r²SCAN with independent particles and HSE06's gap, at long wavelengths predicts that clinopyroxene CaZnGe2O6 in C2/c has an IPA birefringence Δn(0) in the static limit of 0.044 and a zero-frequency IPA refractive index n(0) of 1.79.

an independent-particle absorption spectrum (r²SCAN, shifted to HSE06's gap) gives tetragonal Mn6KO12 in I4/m an IPA birefringence Δn(0) in the static limit of 0.423, a zero-frequency IPA refractive index n(0) of 2.68, an independent-particle electronic dielectric constant of 7.17, a theoretical maximum solar cell efficiency for a film 100 nm thick of 26.3 % and a theoretical offset of the absorption edge above E_g of 0.07 eV.